When an O atom (bonded to 2 In and 1 Ga; 3.78 Å from the defect) at an O vacancy (charge 0; the missing O was bonded to 1 Ga and 3 Zn; nearest metals Ga at 1.6 Å, Zn at 1.8 Å, Zn at 1.8 Å, Zn at 3.1 Å and Ga at 3.4 Å) in amorphous InGaZnO4 (cooled at 3 K/ps) is calculated with r2SCAN meta-GGA (remark: such values missed their lab check; a learned potential made the glass), the nuclear quadrupole coupling constant C_Q of ¹⁷O is 5.55 MHz and the quadrupolar asymmetry parameter η_Q is 0.31.